| Crystal | Symmetry | Theory | Result |
|---|---|---|---|
| Sr2CrRuO6 | R-3 | DFT-r2SCAN | largest atomic moment 2.15 μB; magnetisation 0.00 T; lead of parallel spins over the best other order -287 meV per magnetic atom |
| Cd2SiTe4 | I-4 | DFT-HSE06 | computed band gap 1.8 eV |